Computed values

Zr₂MoGe₆(001) surface (#21) (13.7 Å thick film) was studied in hybrid DFT (HSE06) (remark: doubtful), where its density of states within about 0.2 eV of the Fermi level equals 0.371 states/eV per atom.